Calculated properties

## SiGe (space group No. 8)
r2SCAN meta-GGA results
energy relative to the ordered I212121 structure: 1.101 meV per atom